Calculated properties

HfTaNb2S8, Te(S) center (next to 2 Nb and 1 Ta) in a sheet, 1 in 24 | HSE (remark: doubtful) | work function: 5.51 eV
FeCr2Se4(110) [C2/m], 6.8 Å film | HSE (remark: doubtful: the run may have ended in a false, metastable or unconverged electronic or spin state) | work function: 5.07 eV
TiIrCuAl(110) [F-43m], 8.5 Å film | HISS+SOC | work function: 4.37 eV
MgTaPt2, thin (110)-oriented layer, about 12 Å thick | r²SCAN | work function: 4.49 eV
Ti6Ga2O(111) [Fm-3m], 18.5 Å film | GGA-PBEsol | work function: 4.34 eV
NiCu, thin (001)-oriented layer, about 12 Å thick | r²SCAN | work function: 4.83 eV
HfAgZn, thin (11-20)-oriented layer, about 9 Å thick, with Mg for the outermost Ag | r²SCAN | work function: 4.41 eV
Fe2NiTe2 [Ibam], 2D form, 1 layer | LDA | work function: 4.32 eV
PdNi5(11-20) [P-6m2], 3.8 Å film | GGA-PBEsol | work function: 4.67 eV
TiTa2Mo [Immm], (010) surface, 9.2 Å film | HSE | work function: 4.83 eV
CaRhBi(010) [Pnma], 7.0 Å film | r²SCAN | work function: 3.66 eV
YbAgBi(11-20) [P63mc], 9.6 Å film | r²SCAN | work function: 3.47 eV
Ca2Rh(111) [Fm-3m], 15.7 Å film | MS0 | work function: 2.58 eV
Co3GaAl2 [P4/mmm], (110) surface, 8.0 Å film | GGA-PBEsol | work function: 4.95 eV
Rh2Pt(001) [I4/mmm], 11.5 Å film | GGA-PBEsol | work function: 5.29 eV
Ti2WB2, thin (100)-oriented layer, about 9 Å thick (on the ordered crystal's own axes), with Zr for the outermost Ti | GGA-PBEsol | work function: 3.44 eV